Computed values

removal of one neutral oxygen atom from VO(NH2)3⁺ in vacuum to leave V(NH2)3⁺ by ωB97M-V//ωB97X-D3(BJ) (remark: not checked against measurements; unsure, as CCSD(T) disagrees) => D(0 K) 4.42 eV
Ru(0001), with a quarter layer of O in hcp hollows (2×2), surface O atom (bonded to Ru, and to Si of the adsorbate; 0.9 Å above the adsorbate-free surface's top heavy atom) beside reacted SiBr4 (split into Br2Si (on O and Ru) and 2 × Br (on Ru)), coverage 0.99 per nm² by PBEsol ΔSCF on r2SCAN+rVV10 geometries (remark: its lab check passed, but had no case like this; other products may be lower) => O 1s core-level binding energy (CLBE, Fermi-level reference, aligned to one measured peak) 529.41 eV
conversion of adsorbed NH3 and adsorbed oxygen into adsorbed NH2 and adsorbed OH on Ni(111) by RPBE//rev-vdW-DF2 (remark: not checked against measurements) => Δ_rE for separately adsorbed species 0.40 eV
bare, unpassivated (110) RuAl, surface Ru atom (bonded to 6 Al and 4 Ru, and to C of the adsorbate; 0.1 Å above the adsorbate-free surface's top heavy atom; Ru-Al 2.53 to 2.67 Å, Ru-Ru 2.93 to 3.08 Å, Ru-adsorbate C 1.87 Å) beside reacted W(CO)6 (split into C4O4W (on Al and Ru) and 2 × CO (on Ru)), coverage 1.00 per nm² by r2SCAN ΔSCF on r2SCAN+rVV10 geometries (remark: its lab check passed, but had no case like this; other products may be lower) => E_B(Ru 3d5/2) − E_B(substrate Ru 3d5/2) 0.59 eV, initial-state Ru 3d5/2 chemical shift referenced to the substrate signal 0.42 eV, final-state (screening) contribution to the Ru 3d5/2 binding energy shift from the substrate line 0.17 eV
N-for-Te substitution in a freestanding monolayer of GaTe by rev-vdW-DF2 (remark: a lower bound, as the guest's own compounds aren't counted; not checked against measurements) => neutral-state formation energy, Ga-rich, relative to N2 gas for N 1.19 eV, neutral-state formation energy, Te-rich, relative to N2 gas for N 1.77 eV
F⁻-induced Si–C bond rupture in SiF3-CH(SiH3)2 (a molecular model of SiC or SiCO) in aqueous media, 3 further explicit waters, etchant at 1 mol/L, associative path by r2SCAN-D4/SMD//B3LYP-D4 (remark: this method missed its lab check; the change with temperature is unreliable) => base-10 logarithm of the per-bond Eyring rate in s⁻¹ at 80 °C and an etchant concentration of 1 mol L⁻¹ -2.6
polar orthorhombic (Pca21) HfO2 with Y on 6.25% of the cation sites and compensating vacancies on 1.56% of the O sites, stress-free, one quasi-random Hf30Y2O63 cell by DFT-r2SCAN => mean static dielectric constant at fixed strain 21.7, low-frequency dielectric constant along [100], the long axis, at constant strain 19.1, low-frequency dielectric constant along [010], clamped cell 23.2, static dielectric constant along the polar c axis at fixed strain 22.8
clean (0001)-oriented α-Al2O3 slab, reaction AlCl3(CO)2* + 3 H* (on O) → Al vacancy holding 3 H + AlCl3(CO)2(g) at a top Al atom (originally bonded to 3 O), 1.37 nm² cell by ωB97M-V//r2SCAN+rVV10 (remark: not checked against measurements; a state may be metastable; the last uptake includes an O atom's return to its site) => ΔE_des of the etch product 2.46 eV